[HSE06 on r2SCAN+rVV10 geometries] Pca2_1 ZrO2 (010) slab in vacuum (6 cation layers), polarization along c, HCl adsorbed on both sides, 2 per side per 27 Å² surface cell (remark: not checked against measurements; sensitive to the arrangement of H): magnitude of the vacuum-level step across the film = 0.00 eV, IP − IP_bare (each from the bulk valence band edge and averaged over both faces) = 1.12 eV
[HSE06 on r2SCAN+rVV10 geometries] free-standing (100) slab of monoclinic (P21/c) HfO2 with 6 cation layers, 3 H2O adsorbed on each surface per 27 Å² cell (remark: not checked against measurements; some molecules are loosely bound and turn easily; sensitive to the arrangement of H): magnitude of the vacuum-level step across the film = 1.24 eV, IP − IP_bare (each from the bulk valence band edge and averaged over both faces) = -0.77 eV
[LDA on r2SCAN+rVV10 geometries] a free-standing (101) film of 8 cation layers cut from tetragonal (P42/nmc) Hf0.5Zr0.5O2, indexed on a 3.6 × 3.6 × 5.2 Å cell, Hf and Zr in alternate planes, with 4 H2O taken up on each face per 45 Å² cell (remark: not checked against measurements; sensitive to the arrangement of H): magnitude of the vacuum-level step across the film = 0.02 eV